{"compound": "Li2AlBS4", "space_group": "No. 82", "method": "HSE03", "calculated Eg [eV]": 3.9}